Within r2SCAN+rVV10, CuAuO(SeO3) (space group P-1) is found to have a ρ of 6.71 g cm⁻³, an E_hull (compound itself excluded from the hull) of 60 meV per atom and a cohesive energy (E_coh) of 3.73 eV per atom.

Within DFT (r2SCAN), Sc3Ir3SiP2 (space group P-62m) is found to have a net spin moment of 0.00 μB per atom.

Within DFT (r2SCAN), WReC2 (space group P63/mmc) is found to have a bulk modulus B of 416 GPa.

the (01-12) PdHfF6 surface (space group R-3) was studied in DFT (r2SCAN), where its specific surface energy equals 0.41 J/m2.

Within DFT (r2SCAN), the (20-1) ZrNb5C5 surface (space group C2/m) is found to have a specific surface energy of 1.93 J/m2.

the (22-1) clinopyroxene CaNiGe2O6 surface was studied in DFT (r2SCAN), where its specific surface energy equals 1.06 J/m2.

Within r2SCAN+U+rVV10, Co2Sb2O5 (space group C2/m) is found to have a mean atomic volume of 14.4 A^3/atom.

Ti2FeN (space group R-3m) was studied in DFT (r2SCAN), where its E_form equals -0.95 eV per atom.

Within DFT (r2SCAN), BaSr3Pt5 (space group Pbcm) is found to have a net spin moment of 0.00 μB per atom.

Within DFT (r2SCAN), Ge3Se7 (space group Cc) is found to have an E_form of -0.28 eV per atom.

Mn3Ga (space group Pm-3m) was studied in DFT (LDA), where its net magnetization μ₀M with unconstrained spin directions equals 0.00 T and its energy gain of the most stable spin configuration, collinear or otherwise, over ferromagnetic alignment equals 128 meV per magnetic atom.

Within DFT (r2SCAN), Sr7Sc2Hf4V2As2O17 (space group I4/mmm) is found to have an E_form of -3.18 eV per atom.

Within DFT (r2SCAN), Hf5NbC6 (space group C2/m) is found to have a shear modulus of 205 GPa and a Young's modulus E of 487 GPa.

Within DFT (r2SCAN), TaV2C2 (space group C2) is found to have a ρ of 9.15 g cm⁻³, an E_hull (compound itself excluded from the hull) of 33 meV per atom, a cohesive energy (E_coh) of 7.13 eV per atom and an electronic DOS g(EF) of 0.40 per eV per atom.

Within DFT (r2SCAN), CsK2LiGe2Si2 (space group Pnma) is found to have a ρ of 2.79 g cm⁻³, an E_hull (compound itself excluded from the hull) of 4 meV per atom and a cohesive energy (E_coh) of 2.89 eV per atom.

Within r2SCAN+rVV10, NbCo2As3 (space group Pmn21) (remark: the magnetic order is undecided) is found to have a net spin moment of 0.07 μB per atom.